Computed values

Crystal & Symmetry & Functional & Result \\
\hline
Y2Pd2Cu & C2/m & DFT (r2SCAN) & CIE L* 76; a* 1; colour coordinate b* 5; chroma in the CIE L*a*b* colour space 5 \\
C5H5CoN2S2 & P21/c & r2SCAN+rVV10 & average Bader volume of Co 11.4 Å³; average Bader volume of C 10.6 Å³; average Bader volume of N 16.9 Å³; average Bader volume of H 5.8 Å³; average Bader volume of S 23.0 Å³ \\
C7H8FNO2S & P2_1/c, #14 & r2SCAN+rVV10 shifted to the HSE06 gap & energy at which direct absorption first reaches 1 per micrometre 4.91 eV; calculated offset of the absorption onset above the band gap 0.07 eV; energy at which direct absorption first reaches 10 per micrometre 5.13 eV; absorption coefficient at 589 nm from direct transitions 0.00 per μm; photovoltaic efficiency limit of a 0.5 μm film from direct optical transitions 0.0 % \\
barium hafnium titanium sulfide (Ba2HfTiS6) & R-3m, #166 & DFT (r2SCAN) & mean Bader charge on barium atoms 1.58 e; mean Bader charge on hafnium atoms 2.21 e; mean Bader charge on titanium atoms 1.89 e; mean Bader charge on sulfur atoms -1.21 e \\